First-principles data

Crystal, Space group, Case, Theory, Remark, Result
non-crystalline Si3N4 functionalized with NH2 at 4.3 groups/nm² and NH at 4.3 groups/nm², -, "O atom (bonded to C and Hf, and to Si of the surface) of intact adsorbed Hf(OMe)4, θ = 0.86 nm⁻²", PBEsol ΔSCF on r2SCAN+rVV10 geometries, "its lab check passed, but had no case like this; one small patch, and a learned potential made the glass; the surface is metastable, as it has a lower form", binding energy Eb of the oxygen 1s level with respect to the vacuum level of the surface without adsorbates (calibrated to one measured line) 536.17 eV
gaseous W(CO)4(PH3)⁻, -, "doublet, anion of: tetracarbonyl(phosphine)tungsten", ωB97X-D3(BJ), -, largest C–W–P bond angle 180 deg
wurtzite AlN, P63mc, "Ru on Al's site, in its lowest form at each charge", r²SCAN, not checked against measurements, "min eig(Pij), elastic dipole tensor, q = +1, EF − E_VBM = 0 (positive for expansion) 3.2 eV; intermediate principal component of the defect elastic dipole in charge state +1, Fermi energy at the valence-band maximum, positive for a defect that expands the host 3.2 eV; most positive principal value of the elastic dipole tensor for charge state +1, Fermi level pinned at the VBM (positive for an expansive defect) 8.0 eV"
"methylated amorphous SiO2 (a model of SiOCH), with 2.8 Si-CH3 and 1.4 OH per nm²", -, "1-hexyne adsorbed, 1.45 nm² cell, gas at 10 Pa", transition-state theory on HSE06-D3(BJ)//r2SCAN+rVV10, not checked against measurements; one patch of a glass that a learned potential made; the slab may have a lower form, "log10 θeq of the intact molecule at 250 °C, neglecting reactions -5.5"
an O vacancy near the interface of amorphous Al2O3 on amorphous SiO2, -, "0.1 Å into the amorphous SiO2 from interface 2, at a site bonded to 1 Al + 1 Si, Fermi level at the VBM of amorphous Al2O3, against O2 molecules", HSE06, one site in one model; includes a wider rearrangement of the stack; not checked against measurements, defect formation energy E_f for q = +1 3.85 eV
W in place of one Ni atom 4.2 Å below the Al/Ni-terminated NiAl(110) surface, -, -, rev-vdW-DF2, this method missed its lab check on pure metals, substitution energy of W for Ni relative to solid W and ferromagnetic bulk Ni 2.43 eV
a-InGaZnO (In:Ga:Zn = 1:1:4), -, "O atom (neighbours Zn at 1.90 Å (which has 3 O), Ga at 1.93 Å (5 O), In at 2.16 Å (4 O); 2.15 Å from the defect) at an O vacancy (charge +2; the missing O was bonded to 1 In and 3 Zn; nearest metals In at 1.6 Å, Zn at 2.5 Å, Zn at 2.5 Å, Zn at 2.7 Å and Ga at 3.0 Å), 1 eV smearing, energy calibration from the experimental ZnO peak position", r2SCAN with half a core hole, such values missed their lab check; a learned potential made the glass, "X-ray absorption peak energy Ep (O K edge, 5th of 5 peaks) 544.1 eV"
β-Ga2O3, -, "substitutional As on the O site, charge 0, spin 1/2, on the O site with 3 Ga at a mean 1.91 Å, about Cs symmetry, nucleus: O with 3 Ga at 1.86 to 1.95 Å, 2.81 Å from the atom with the most spin, mean of 2 alike", HSE06, this charge is never the stable one, "isotropic hyperfine interaction with the oxygen-17 nucleus -42.6 MHz; axial component of the ¹⁷O hyperfine tensor, (A∥ − A_iso)/2 -9.62 MHz; ¹⁷O CQ 5.37 MHz; quadrupolar asymmetry parameter ηQ 0.42; local spin population from Voronoi analysis 0.064 electrons; PAW-sphere s spin population of the atom 0.005 electrons"
reaction Ru(dmpd)* + O* → Ru* + CH3C(CH2)CHC(CH3)CH2O* on Ru(0001), -, "dmpd: 2,4-dimethylpentadienyl", harmonic transition-state theory on RPBE//rev-vdW-DF2, "the saddle is only one stage's, and another may be higher; DFT didn't follow the whole path; the saddle is mainly another motion than the bond's breaking", "log10 of the forward reaction rate per site in s⁻¹ at unit coverages and 200 °C -14.6; log10 of the forward reaction rate per site in s⁻¹ at unit coverages and 300 °C -9.9; log10 of the forward reaction rate per site in s⁻¹ at unit coverages and 400 °C -6.6; common logarithm of the rate constant of the back reaction in s⁻¹ per site, at 300 °C and unit coverages 1.0"
Ti(CH3CH(CH3)O)3(CH3C(CH3)O) adsorbed on Al-terminated γ-TiAl(110), -, -, rev-vdW-DF2, -, Bader charge on the adsorbate (net) -2.55 e; adsorption-induced work function shift Δφ for a surface area of 1.83 nm² per adsorbate -0.76 eV; highest harmonic vibrational frequency of the adsorbate 3037 cm-1
the gas-phase ligand exchange TaCl5 + SiH2I2 → TaCl4I + SiH2ClI, -, -, r2SCAN-D4//ωB97X-D3(BJ), not checked against measurements, 298 K reaction enthalpy 2.2 kJ/mol
monoclinic As2Se3, P21/c, Cl at an interstitial site, r2SCAN+rVV10, -, Bader charge of the Cl atom in charge state +1 -0.45 e; Bader charge of the Cl atom in charge state -1 -0.59 e
O vacancy with added 2 F near the interface of amorphous SiO2 on amorphous InGaZnO4 (model 2), -, 0.5 Å into the a-InGaZnO4 from interface 1, r²SCAN, one site in one model; includes a wider rearrangement of the stack; not checked against measurements, "binding energy of 2 F relative to free atoms (positive = bound), in charge state 0 before and after 11.10 eV"
the reaction CH3CH(CH3)CH3* → CH3CH(CH2)CH3* + H* on Al/Co-terminated CoAl(110), -, -, harmonic transition-state theory on optB88-vdW//rev-vdW-DF2, the same calculation in rev-vdW-DF2 missed its lab check on barriers, "log10 of the forward rate constant in s⁻¹ at 200 °C 4.9; log10 of the forward rate constant in s⁻¹ at 300 °C 6.2; log10 of the forward rate constant in s⁻¹ at 400 °C 7.1; common logarithm of the rate constant of the back reaction in s⁻¹ per site, at 300 °C and unit coverages 5.4; log10 of the fraction of gas-phase collisions with the surface that lead to reaction at 300 °C -4.8"
"threefold-coordinated Si atom with one dangling bond and three Si neighbours, near the interface between SiO2 and Si(001)", -, "0.7 Å into the Si from interface 2, total charge 0, reaction: Si• + H2 → Si-H + H", RPBE, "one path at one site in one model; the released atom ends up bonded, not free; an end point may not be fully relaxed; the same calculation in HSE06 missed its lab check", energy of reaction (final minus initial state) 0.24 eV
the gas-phase dissociation RuH4 → RuH3 + H, -, -, B2GP-PLYP-D3(BJ)//ωB97X-D3(BJ), not checked against measurements, dissociation energy at 0 K 2.94 eV
gaseous InHI2, -, name: hydridodiiodoindium, ωB97X-D3(BJ), -, zero-point energy 0.203 eV
reaction InHFCl(g) + e⁻ → InHF⁻(g) + Cl(g), -, -, B2GP-PLYP-D3(BJ)//ωB97X-D3(BJ), not checked against measurements, thermochemical threshold Eth(0 K) 1.88 eV
ScAl7N8, Cm, "substitutional Sn on the Al site, alloy with ordered site occupancy, 2a crystallographic site with 4 adjacent nitrogen atoms, 1.91 Å away on average, μi set to the energy per atom of each pure element", HSE06, not checked against measurements, midgap formation energy 3.86 eV; most stable charge state with the Fermi level at midgap 1 e; E_form at the VBM (q = +1) 1.17 eV; E_form at the VBM (q = -1) 9.52 eV; E_form at the VBM (q = -2) 14.72 eV
an N dangling bond (backed by two Si) near the interface of Si3N4 on Si(001), -, "1.6 Å into the amorphous Si3N4 from interface 1, total charge +1, reaction: among the atoms of N-H + H on an anion, a step that breaks Si-Si, N-H and N-H and forms Si-N, Si-H and N-H", r²SCAN, one path at one site in one model; not checked against measurements, energy of reaction (final minus initial state) -0.58 eV
amorphous Al2O3 surface bearing 7.2 OH groups per nm², -, "reaction [C4H11O3Si]* + Mo(CO)6 → [C4H11O3Si]Mo(CO)5* + CO at a full inhibitor layer of butyltrihydroxysilane (bound by Si(nBu)(OH)3 + OH* → SiC4H11O3* + H2O; 3.6 per nm²), less one molecule per cell,, 1.11 nm² of surface per supercell", r2SCAN+rVV10, one patch of a glass that a learned potential made; the reference layer relaxed to a lower form; the slab has a lower form, length of the reacting Mo–O bond in the transition-state structure 3.08 Å; length of the reacting Mo–C bond in the transition-state structure 3.17 Å
the aqueous cleavage of the Si-N bond of Si(NH2)(OH)2-N(SiH3)2 (a cluster model of silicon nitride) by water (helped by H3PO4), -, "3 further explicit waters, etchant at 1 mol/L, associative path", r2SCAN-D4/SMD//B3LYP-D4, this method missed its lab check; ωB97M-V's Si-N barriers are far below those from measured etch rates, ΔG‡ at 25 °C (maximum rise in G from the reactants or any prior minimum) 33.2 kJ/mol; log10 of the Eyring rate constant per bond (s⁻¹) at 25 °C and 1 M etchant 7.0
"O-deficient, Sb-doped monoclinic ZrO2 (P21/c), 12.5% of cation sites holding Sb and 3.12% of O sites empty for charge neutrality", -, "fully relaxed, single Zr28Sb4O62 SQS", HSE06 on r2SCAN+rVV10 geometries, not checked against measurements, "HOMO energy relative to the polar Pca2_1 phase, anion-aligned 0.14 eV; E_CBM − E_CBM(polar Pca21 phase), aligned at the anions -0.25 eV"
reaction Rh(C2H4)(Cp)* → Rh(Cp)* + C2H4* on Rh(211), -, -, RPBE//rev-vdW-DF2, this method puts whole depositions too far uphill, reaction energy for separately adsorbed reactants and products -0.93 eV
low-density a-InGaZnO4 model with ρ = 5.53 g·cm⁻³, -, "In atom (bonded to 5 O; 3.82 Å from the defect) at an O vacancy (charge +2; the missing O was bonded to 2 In and 2 Ga; nearest metals In at 2.3 Å, Ga at 2.5 Å, In at 2.6 Å, Ga at 3.0 Å and Ga at 3.3 Å)", r²SCAN, "not checked against measurements; a learned potential made the glass; without the cell's charged background, about 0.2 eV higher per unit of positive charge; with the core hole its sign may differ", "ΔEB(In 1s, initial state) with respect to the pristine-film In average 0.01 eV; ΔEB(In 1s, initial state) with respect to the same site in the defect-free cell 0.05 eV"
Pt_6 adsorbed on a 2D h-BN monolayer, -, "lowest total energy among the structures sampled, no cluster-surface reaction", rev-vdW-DF2, the same calculation in r2SCAN+rVV10 missed its lab check; a cluster changed between flat and heaped in this method; the flat form isn't level, binding energy per atom relative to isolated adatoms (positive = bound) 1.95 eV; E_detach (one atom to an isolated adatom) 2.98 eV; formation energy per atom relative to the bulk metal 2.15 eV; splitting energy into 4-atom + 2-atom adsorbed clusters 3.88 eV; splitting energy into 3-atom + 3-atom adsorbed clusters 3.66 eV
Re + Re system (two neutral atoms in free space), -, "pair energy minus the sum of the isolated-atom energies, lowest state found", scalar-relativistic ωB97M-V, "not checked against measurements; lacks spin-orbit coupling, which matters here", interaction energy at a separation of 1.8 Å 1.407 eV; interaction energy at a separation of 2 Å -0.755 eV
second intermediate in the aqueous cleavage of the Si-O bond of Si(OSiH3)2(NH2)-OSiH3 (a cluster model of silicon oxynitride) by water (helped by H3PO4), -, "3 further explicit waters, etchant at 1 mol/L, associative path; at this point: adduct", ωB97M-V/SMD//B3LYP-D4, -, Wiberg bond order between the central Si and the leaving O 0.56; intrinsic atomic orbital (IAO) charge on the Si center 1.85 e; IAO partial charge of the leaving oxygen atom -1.00 e
CH3C(CH)CH* → CH3C(C)CH* + H* on Al/Sc-terminated Al3Sc(111), -, -, RPBE//rev-vdW-DF2, not checked against measurements, reaction energy for separately adsorbed reactants and products 0.58 eV
gaseous MoO2(OMe), -, name: methoxodioxomolybdenum, B2GP-PLYP-D3(BJ)//ωB97X-D3(BJ), not checked against measurements, ionisation energy (vertical) 8.54 eV; adiabatic IE 8.30 eV; vertical EA 1.44 eV; AEA 1.70 eV; anion vertical detachment energy 1.79 eV
single Mo atom on freestanding 1H-MoSe2 monolayer with two adjacent Se column vacancies (four Se atoms missing), -, "adatom binding site, substrate supercell of 77 atoms", HSE06+rVV10 on r2SCAN+rVV10 geometries, -, "HOMO level, with the atom-side vacuum level as zero -5.38 eV; lowest unoccupied level relative to vacuum on the atom side -4.52 eV"
[Ru(C5H7O2)(OH)(H2O)3]⁺ in aqueous solution, -, "octahedral, doublet, ligand bound by 2 carbonyl O; ligand, in any protonation state: acetylacetonate", B3LYP-D4/C-PCM with no outer waters, -, highest harmonic vibrational frequency 3800 cm-1